NbGe2 (space group I4/mmm) by SevenNet-l3i5 (machine-learned potential) => compression modulus 133 GPa
InAlP2 (space group R3m) by r2SCAN+rVV10 => electron band mass 0.36 mₑ
rock salt ScAs (space group Fm-3m) by PBE (remark: without LO-TO splitting) => maximum zone-center phonon frequency (no LO-TO splitting) 233 cm⁻¹
Ge3Si (space group P3m1), -1.2% biaxial strain in the (0001) plane by Tersoff (force field) => lowest optical-branch frequency at the BZ center (negative for an imaginary mode) 81.69 cm⁻¹